According to DFT-PBEsol, B$_{4}$NP$_{2}$As (Cm) has a lowest optical phonon at the zone centre (negative if imaginary) of 130.2 cm⁻¹. At the DFT-PBEsol level, neutral Va$_{Ti}$ (11-fold site) in Ti$_{6}$PtTe$_{2}$ (P-62m) (27-atom cell, chemical potentials of the pure elements) shows a formation energy of 1.4 eV. According to SOGGA11, SrAl$_{2}$Ge$_{2}$ (Fmmm) has a density of states within about 0.4 eV of the Fermi level of 0.218 states/eV per atom. At the PET-MAD-S 1.6 (machine-learned potential) level, Ba2Sc2Au2TeSe5 (Pm) shows a volume of 27 Å³ per atom. According to DFT-HSE06, Ba$_{8}$Pd$_{4}$Te$_{3}$S (C2/m) has a formation energy of -1.3 eV per atom. According to DFT-r2SCAN, Ni substituting for Pd (6-fold site) in Pd7ZnAs2Te2 (C2/m) (1 in 28) has a lattice constant a of 5.552 Å, a lattice constant b of 5.554 Å, a lattice constant c of 14.80 Å, a mean distance from the doped site to its 6 nearest neighbours of 2.602 Å and a change in volume per atom of -0.748 %. According to DFT-r2SCAN, BaSr$_{3}$In$_{4}$P$_{4}$ (I4mm) has a volume of 30 Å³ per atom. According to vdW-DF2, Rh$_{2}$NiZn$_{4}$ (I4/mmm) has a density of states within about 0.4 eV of the Fermi level of 0.250 states/eV per atom. According to DFT-HSE06, In$_{3}$Al$_{2}$N$_{4}$As (11-20) (R3m) (7.0 Å thick film) has an electron affinity of 4.3 eV. According to DFT (LDA), MnP-type WP (010) (Pnma) (9.7 Å thick film) (remark: doubtful: it includes the strain energy of another functional's geometry) has a surface energy of 2.4 J/m². At the rVV10 level, a sheet of NbSn$_{2}$S$_{6}$ (C2/m) (N = 2 layers) shows a work function of 5.9 eV. According to HSEsol, Cu$_{Zn}$ in RuZn$_{6}$ (Fm-3m) (substitution level 1/24) has a density of states within about 0.4 eV of the Fermi level of 0.280 states/eV per atom. At the HISS level, Zn$_{2}$GaNO$_{2}$ (100) (Cmc2$_{1}$) (9.6 Å thick film) shows an ionization potential of 6.7 eV. According to DFT-PBEsol, SrMnTeO$_{6}$ (11-20) (P312) (7.6 Å thick film) has an ionization potential of 5.6 eV. According to DFT-PBEsol, RbBr2Cl (Cm) has a calculated smallest direct gap of 2.329 eV. At the DFT-HSE06 level, KClF$_{2}$ (11-20) (R-3m) (6.5 Å thick film) shows a calculated band gap of 5.2 eV.